crystal & system & functional & remark & projection of the CBM state onto Re [%] & CB edge exchange splitting (minority spin minus majority spin) [eV] \\
\hline
2H-WSe₂ (P63/mmc) substitutionally doped with rhenium to 3.2×10²⁰ cm⁻³ (2% of the tungsten sites) & bulk, neutral dopants in a periodic supercell, pristine r2SCAN+rVV10 lattice constants, C2v site symmetry, SOC neglected & LAK on r2SCAN+rVV10 geometries & not checked against measurements; another form is close in energy, and other methods may prefer it & 3.6 & -0.039 \\